Calculated properties

| formula | space group | functional | remark | electronic density of states near the Fermi level (within about 0.2 eV) [states/eV per atom] |
|---|---|---|---|---|
| RhSr$_2$PbO$_5$ | #71 | OFR2 | doubtful: the average over energy may be far from the value at the Fermi level itself, and can even change the other way | 0.385 |